Calculated properties

| formula | case | functional | remark | isotropic hyperfine coupling a_iso of gallium-69 [MHz] | smallest-magnitude principal value of the ⁶⁹Ga hyperfine tensor [MHz] | ⁶⁹Ga hyperfine tensor eigenvalue of second-largest magnitude [MHz] | largest-magnitude ⁶⁹Ga A-tensor principal component [MHz] |
|---|---|---|---|---|---|---|---|
| InGaZnO4 in the amorphous state | Ga atom (neighbours O at 1.84, 1.85, 1.88 and 1.89 Å; nearest metal Ga at 3.06 Å; 2.32 Å from the defect) at interstitial H (charge 0; as H on metal; nearest metals Zn at 2.0 Å, Ga at 2.3 Å, Ga at 2.5 Å, Zn at 2.6 Å and Zn at 2.7 Å) | LAK on r2SCAN geometries | a learned potential made the glass; the structure isn't a minimum in HSE06; the isotropic part lacks core polarization; this form is never the stable one in HSE06 | -64.3 | -62.5 | -64.5 | -65.8 |
| amorphous phase of In-Ga-Zn-O with 1:4:1 cation stoichiometry | Ga atom (neighbours O at 1.87, 1.88, 1.91 and 1.93 Å; nearest metal In at 2.76 Å; 2.37 Å from the defect) at an O vacancy (charge +1; the missing O was bonded to 1 In, 2 Ga and 1 Zn; nearest metals In at 2.1 Å, Ga at 2.4 Å, Zn at 2.6 Å, Ga at 2.8 Å and Zn at 3.2 Å) | HSE06 on r2SCAN geometries | not checked against measurements; a learned potential made the glass; this method's Ga and In couplings were 30 to 70% too small in two measured radicals; the isotropic part lacks core polarization; this form is never the stable one in HSE06 | 317 | 292 | 297 | 362 |
| amorphous gallium-zinc oxide (5:1 Ga:Zn) | Ga atom (neighbours O at 1.85, 1.91 and 1.92 Å; nearest metal Zn at 2.86 Å; 1.63 Å from the defect) with the most spin in its sphere at an O vacancy (charge +1; the missing O was bonded to 3 Ga; nearest metals Ga at 1.6 Å, Ga at 2.7 Å, Ga at 2.8 Å, Ga at 3.1 Å and Ga at 3.4 Å) | LAK on r2SCAN geometries | not checked against measurements; a learned potential made the glass; the isotropic part lacks core polarization; this form is never the stable one in HSE06 | 4076 | 3989 | 3990 | 4249 |
| Ga2O3 in the amorphous state | Ga atom (neighbours O at 1.85, 1.89, 1.95 and 2.32 Å; nearest metal Ga at 2.89 Å; 2.04 Å from the defect) with the most spin in its sphere at an O vacancy holding one H (charge 0; as H on metal; the missing O was bonded to 3 Ga; nearest metals Ga at 1.6 Å, Ga at 2.0 Å, Ga at 2.1 Å, Ga at 3.3 Å and Ga at 3.4 Å) | LAK on r2SCAN geometries | not checked against measurements; a learned potential made the glass; the isotropic part lacks core polarization; this form is never the stable one in HSE06 | 1857 | 1794 | 1799 | 1979 |
| amorphous gallium-zinc oxide (1:1 Ga:Zn) | Ga atom (neighbours O at 1.81, 1.82 and 1.90 Å; nearest metal Zn at 2.72 Å; 1.73 Å from the defect) with the most spin in its sphere at an O vacancy holding one H (charge 0; as H on metal; the missing O was bonded to 2 Ga and 2 Zn; nearest metals Ga at 1.6 Å, Ga at 1.7 Å, Zn at 2.1 Å, Zn at 2.4 Å and Zn at 2.9 Å) | LAK on r2SCAN geometries | not checked against measurements; a learned potential made the glass; the isotropic part lacks core polarization; this form is never the stable one in HSE06 | 789 | 745 | 747 | 874 |
| amorphous Ga-Zn oxide (Ga:Zn = 1:2) | Ga atom (neighbours O at 1.83, 1.86 and 1.90 Å; nearest metal Zn at 2.94 Å; 1.75 Å from the defect) with the most spin in its sphere at an O vacancy (charge +1; the missing O was bonded to 1 Ga and 3 Zn; nearest metals Ga at 1.7 Å, Zn at 1.8 Å, Zn at 2.6 Å, Zn at 2.6 Å and Zn at 3.5 Å) | HSE06 on r2SCAN geometries | not checked against measurements; a learned potential made the glass; this method's Ga and In couplings were 30 to 70% too small in two measured radicals; the isotropic part lacks core polarization; this form is never the stable one in HSE06 | 1821 | 1749 | 1750 | 1965 |
| amorphous phase of In-Ga-Zn-O with 1:1:2 cation stoichiometry | Ga atom (neighbours O at 1.84, 1.87, 1.88 and 1.92 Å; H at 1.96 Å; nearest metal Ga at 2.80 Å; 1.96 Å from the defect) at interstitial H (charge 0; as H on metal; nearest metals Zn at 1.7 Å, Ga at 2.0 Å, Zn at 2.3 Å, Ga at 2.5 Å and Ga at 3.4 Å) | LAK on r2SCAN geometries | a learned potential made the glass; the structure isn't a minimum in HSE06; the isotropic part lacks core polarization; this form is never the stable one in HSE06 | -134 | -121 | -137 | -144 |
| amorphous phase of In-Ga-Zn-O with 1:3:2 cation stoichiometry | Ga atom (neighbours O at 1.88, 1.92, 1.93 and 1.96 Å; nearest metal Ga at 2.87 Å; 1.7 Å from the defect) at an O vacancy (charge +1; the missing O was bonded to 2 Ga and 1 Zn; nearest metals Ga at 1.7 Å, Ga at 1.7 Å, Zn at 2.6 Å, Ga at 3.3 Å and Zn at 3.5 Å) | LAK on r2SCAN geometries | not checked against measurements; a learned potential made the glass; the isotropic part lacks core polarization; this form is never the stable one in HSE06 | 299 | 276 | 280 | 340 |
| amorphous phase of In-Ga-Zn-O with 1:3:6 cation stoichiometry | Ga atom (neighbours O at 1.80, 1.83, 1.88 and 1.90 Å; nearest metal Zn at 3.11 Å; 4.53 Å from the defect) at an O vacancy (charge +1; the missing O was bonded to 1 Ga and 3 Zn; nearest metals Zn at 1.7 Å, Zn at 2.0 Å, Zn at 2.6 Å, Ga at 2.7 Å and Ga at 3.4 Å) | r2SCAN meta-GGA | not checked against measurements; a learned potential made the glass; this method's Ga and In couplings were 30 to 70% too small in two measured radicals; the isotropic part lacks core polarization; this form is never the stable one in HSE06 | 35.7 | 33.5 | 33.7 | 40.0 |
| amorphous Ga-Zn oxide (Ga:Zn = 2:1) | Ga atom (neighbours O at 1.82, 1.83, 1.90 and 1.93 Å; nearest metal Ga at 3.01 Å; 3.19 Å from the defect) at interstitial H (charge 0; as H on metal; nearest metals Zn at 1.7 Å, Zn at 2.8 Å, Ga at 3.2 Å, Ga at 3.3 Å and Ga at 3.4 Å) | r2SCAN meta-GGA | a learned potential made the glass; this method's Ga and In couplings were 30 to 70% too small in two measured radicals; the isotropic part lacks core polarization; this form is never the stable one in HSE06 | -6.2 | -5.9 | -6.3 | -6.5 |
| amorphous In-Ga oxide (In:Ga = 1:2) | Ga atom (neighbours O at 1.85, 1.86 and 1.89 Å; nearest metal Ga at 2.99 Å; 1.91 Å from the defect) with the most spin in its sphere at an O vacancy (charge +1; the missing O was bonded to 3 Ga; nearest metals Ga at 1.9 Å, Ga at 2.0 Å, Ga at 2.5 Å, In at 3.2 Å and Ga at 3.3 Å) | HSE06 on r2SCAN geometries | not checked against measurements; a learned potential made the glass; it may ionize in a larger cell; this method's Ga and In couplings were 30 to 70% too small in two measured radicals; the isotropic part lacks core polarization; this form is never the stable one in HSE06 | 2835 | 2764 | 2765 | 2976 |
| amorphous indium-gallium oxide (1:5 In:Ga) | Ga atom (neighbours O at 1.84, 1.85, 1.86 and 1.87 Å; nearest metal Ga at 3.07 Å; 4.65 Å from the defect) at an O vacancy (charge +1; the missing O was bonded to 1 In and 2 Ga; nearest metals Ga at 1.5 Å, Ga at 2.0 Å, In at 2.5 Å, Ga at 3.3 Å and Ga at 3.6 Å) | HSE06 on r2SCAN geometries | not checked against measurements; a learned potential made the glass; this method's Ga and In couplings were 30 to 70% too small in two measured radicals; the isotropic part lacks core polarization; this form is never the stable one in HSE06 | 33.7 | 32.3 | 32.7 | 36.1 |
| amorphous phase of In-Ga-Zn-O with 2:1:2 cation stoichiometry | Ga atom (neighbours O at 1.83, 1.85 and 1.88 Å; nearest metal Zn at 2.83 Å; 1.68 Å from the defect) with the most spin in its sphere at an O vacancy (charge +1; the missing O was bonded to 1 In, 1 Ga and 1 Zn; nearest metals Ga at 1.7 Å, Zn at 2.0 Å, In at 2.1 Å, In at 3.3 Å and Zn at 3.4 Å) | LAK on r2SCAN geometries | not checked against measurements; a learned potential made the glass; the structure isn't a minimum in HSE06; the isotropic part lacks core polarization; this form is never the stable one in HSE06 | 1168 | 1110 | 1111 | 1284 |